DFT results

According to r2SCAN+rVV10, F2 over Ir(111) partly covered by a (2×2) O adlayer of one-quarter monolayer in fcc threefold hollows (coverage 0.98 per nm², reacted: split into 2 × F (on Ir), 1 F-F bond opened) has a shortest bond from adsorbate F to surface Ir of 1.94 Å.